Calculated properties

[DFT-r2SCAN] CsTmO2 [R-3m]: density of electronic states g(E) within roughly 0.4 eV on either side of the Fermi level = 0.714 states/eV per atom, electron spin polarization in an energy window around EF = -100 %, highest spin moment of any atom = 1.923 Bohr magnetons
[DFT-r2SCAN] Ti4Fe3Ir [P4/mmm] (remark: doubtful): calculated Eg = 0.00 eV
[r2SCAN+D3(BJ)] PtTeS [P3m1]: formation energy from the elements = -0.42 eV/atom
[PET-MAD-S 1.6 (machine-learned potential)] W4RuRhAg2 [P4/mmm], 1:1 superlattice: cell volume per atom = 15.3 Å^3/atom